SOGGA11 run on Fe5Sn (No. 164) finished: ΔE_f = -0.03 eV atom⁻¹
MACE-MPA-0 (machine-learned potential) run on NbAgCoNi3 (R3m) finished: ΔE_f = -0.08 eV atom⁻¹